First-principles data

Compound; Symmetry; Functional; Remark; Energy of mixing from SnSe2 and SnS2 in the I-42d structure [meV/atom]
Sn2SeS3; C2, no. 5; DFT-HSE06; doubtful: it includes the strain energy of another functional's geometry; 1.489